Simulation summary

crystal  symmetry  method  Debye characteristic temperature from elastic data [K]
WNi2  P6/mmm  HISS  394.2
LiSi$_2$Sb$_3$  No. 44  PBEsol  221.1